Q: What does DFT (PBE) give for PbSnSTe (Pmmn) (+2.4% uniaxial strain along [001])?
A: The calculated band gap is 0.0 eV.

Task: estimate the DFT (PBEsol) result for ZnHgSTe (R3m).
Answer: calculated band gap 0.0 eV

Task: estimate the HSE06 hybrid DFT result for Ba2CuMoSe6 (I4/m).
Answer: magnetic moment 0.2 μB/atom

Q: What does DFT (PBEsol) give for HfVO4 (P-4m2)?
A: The lowest optical phonon at the zone centre (negative if imaginary) is -153.4 cm⁻¹.

Q: What does r2SCAN meta-GGA give for a free-standing 2D crystal of SnSe?
A: The calculated band gap is 1.0 eV.

Task: estimate the MACE-MPA-0 (machine-learned potential) result for A15 Ti3Ir (Pm-3n) (-2% biaxial strain in the (111) plane).
Answer: energy relative to the unstrained cell 8.406 meV/atom and mean in-plane stress, positive in tension -4.729 GPa

Q: What does GFN1-xTB (tight binding) give for SiSn (P63/mmc) (remark: doubtful: it relaxed to a cell whose proportions differ from the given one's by over 8%)?
A: The elastic constant C44 is 111.7 GPa, the Poisson's ratio (Hill average) is 0.353, the longitudinal speed of sound in a polycrystal is 4.036 km/s, the transverse speed of sound in a polycrystal is 1.924 km/s and the elastic Debye temperature is 242.0 K.

Task: estimate the DFT (PBE) result for MnCdZn2O4 (P3m1).
Answer: formation energy -1.3 eV/atom